formula & space group & method & result \\
\hline
CaZn₂SeO₆ & R3, rhombohedral & DFT (r2SCAN) & volume 11.0 Å³ per atom \\
K₂ZnSiS₄ & I4̄, tetragonal & DFT (LDA) & calculated smallest direct gap 3.021 eV \\